First-principles data

H-Si(100) surface (2×1, 1 H on each dimer atom), etch step (*O)(*Si)(*SiH)SiF + HF(g) + H2O(g) → (*Si)(*SiH)SiF2···*OH + H2O(g) (HF adding across the Si-O back bond, with H2O as the proton's relay; O inserted in one of its back bonds), supercell cross-section 1.18 nm² by HSE06-D3(BJ)//r2SCAN+rVV10 (remark: r2SCAN+rVV10 missed its lab check on barriers; a better way to the gas may need less) => max(E_later − E_earlier) over all pairs of states on the reaction pathway, desorption included 1.33 eV
α-cristobalite SiO2(101) with 4.9 Q3 silanols (single Si-OH) per nm², reaction O-Mo(NMe2)3* → O-MoH(NMe2)2* + MeN=CH2 (β-hydride elimination; following O-H* + Mo(NMe2)4 → O-Mo(NMe2)3* + HNMe2; the grafted Mo is bonded to one O of the surface), periodic surface cell, 1.63 nm² by rev-vdW-DF2//r2SCAN+rVV10 (remark: not checked against measurements; a structure isn't fully relaxed) => max(Ej − Ei) over all states i and later states j of the reaction path, including the desorbed state 2.02 eV